rhombohedral LaScCS (space group R3m, #160) by HSE12s → electron effective mass 0.42 m_e
rhombohedral BeZnTe2 (space group R3m, #160), under biaxial strain of +2.4% in the (0001) plane by hybrid DFT (HSE06) → calculated band gap 2.74 eV
orthorhombic Cd3Zn2Al (space group Cmmm, #65) by hybrid DFT (HSE06) (remark: without LO-TO splitting) → highest zone-center phonon 187 cm-1
InGaNSb (space group R3m) by PET-MAD-S 1.6 (machine-learned potential) (remark: doubtful: it relaxed to a cell whose proportions differ from the given one's by over 8%; without LO-TO splitting) → highest zone-center phonon 588 cm-1
tetragonal TaRuCoAl (space group P4mm, #99) by PET-OMat-S (machine-learned potential) (remark: without LO-TO splitting) → highest zone-center phonon 358 cm-1
tetragonal Si5C3Ge2 (space group I-4m2, #119) by WC → volume 14.1 Å³/atom
tetragonal PbCoCu2O4 (space group P4/mmm, #123) by hybrid DFT (HSE06) (remark: doubtful: the cells may be in different spin or electronic states, so their differences needn't come from the stated change) → density of states within about 0.2 eV of the Fermi level 0.136 states/eV per atom, spin polarisation near the Fermi level 10.53 %, largest spin moment on one atom 1.955 μB
L11 PdPt by RPA@r2SCAN → formation energy -0.08 eV/atom
rhombohedral ScIn3AlN5 (space group R3m, #160), ε = +3% along [1-100], all other strain components zero by DFT (r2SCAN) → energy relative to the unstrained cell 9.433 meV/atom, uniaxial stress, positive in tension 6.883 GPa
tetragonal Ta2Pd3Ag (space group P4mm, #99) by DFT (PBEsol) → formation energy -0.26 eV/atom
tetragonal V2NiSi (space group P4/mmm, #123) by hybrid DFT (HSE06) → density of states within about 0.2 eV of the Fermi level 0.595 states/eV per atom, mean Fermi velocity 4.404 10⁵ m/s
rhombohedral Ca2RuPt3 (space group R-3m, #166) by DFT (PBEsol) → density of states within about 0.4 eV of the Fermi level 0.802 states/eV per atom, shear modulus (Hill average) 70.06 GPa, Young's modulus (Hill average) 182.5 GPa, highest zone-centre vibration of the computed cell 237.4 cm⁻¹, Poisson's ratio (Hill average) 0.303, longitudinal speed of sound in a polycrystal 4.582 km/s